First-principles data

compound  space group  theory  result
ordered Sr₀.₂₅Ca₀.₇₅O  Cmmm, orthorhombic  r2SCAN meta-GGA  formation energy -3.14 eV per atom
TiNiCu  I4mm, tetragonal  r2SCAN meta-GGA  net magnetic moment 0.00 μB per atom